DFT-r2SCAN predicts that substitutional S on the O site (2-fold site) in InWO<sub>4</sub> [P2<sub>1</sub>/c] (1 in 16) has an average DOS within approximately ±0.4 eV of the Fermi level of 0.338 states/eV per atom. DFT-HSE06 predicts that Al<sub>3</sub>Pt<sub>2</sub> [P-3m1] has an average DOS within approximately ±0.4 eV of the Fermi level of 0.161 states/eV per atom.